Simulation summary

* rhombohedral Fe2(SO4)3 (ferric sulfate) (No. 148): r2SCAN+U bulk modulus K 52 GPa
* orthorhombic Cl3INb(011) (No. 71): r2SCAN+rVV10 valence band maximum below the vacuum level 6.5 eV
* beta-gallium oxide (No. 12), temperature: 300: DFT (PBEsol) phonon thermal conductivity κph in the best heat-conducting direction at room temperature (Boltzmann transport, PBEsol functional) 20.90 W/(m·K), directionally averaged isotopically pure lattice thermal conductivity κ_lat at room temperature from the Boltzmann transport equation with the PBEsol functional 16.39 W/(m·K), relative contribution of four-phonon processes to the scattering of heat-carrying modes at room temperature, from the Boltzmann transport equation with the PBEsol functional 5.3 %, MFP above which phonons contribute half of κL at room temperature from the Boltzmann transport equation with PBEsol 65.0 nm, a-axis lattice thermal conductivity at room temperature (BTE, PBEsol) 12.38 W/(m·K), κL along b at room temperature (BTE, PBEsol) 20.90 W/(m·K); vs measured: thermal conductivity = 0.2 W/(cm K) (β)
* Sc3GaO6 (R-3): Boltzmann equation in the hybrid HSE06 off-diagonal share of the lattice thermal conductivity at room temperature in an HSE06 BTE calculation 6.55 %, ratio of largest to smallest principal lattice thermal conductivity at room temperature from the phonon Boltzmann equation at the HSE06 level 1.08, smallest eigenvalue of the HSE06 κl tensor at room temperature 11.7 W/(m·K), mode-averaged relative phonon linewidth ⟨Γ/ω⟩ (HSE06 + BTE, 300 K) 1.59 %, average κL at room temperature (HSE06, BTE) 12.33 W/(m·K)